Calculated properties

We ran DD-PBE0 on HSE06 geometries on a substitutional Ni atom (Ni(C)) in carbon (C) (No. 227) (charge +1, spin 1/2, about C2v symmetry, nucleus: Ni with 4 C at 1.75 to 1.78 Å, part of the defect and with the most spin) (remark: transition-metal guests' couplings missed their lab check; much of the isotropic part may be the PAW potential's error; the orbital term is left out, and may be large) and found that its Fermi contact term for ⁶¹Ni is 5.81 MHz.